DFT results

Crystal  System  Method  Remark  Segregation energy from the 6th to the 2nd atomic layer, negative if favorable [eV]  Segregation energy from the sixth to the fourth atomic layer, negative if favourable [eV]
GaN(0001):H  neutral S atom on N's site, H coverage of 3/4 monolayer, surface supercell of 1.05 nm²  HSE06-D3(BJ)//r²SCAN+rVV10  r2SCAN+rVV10 missed its lab check; the polar slab has an unscreened field; the reference has a trapped carrier, so it depends on that one's depth  -1.63  -0.54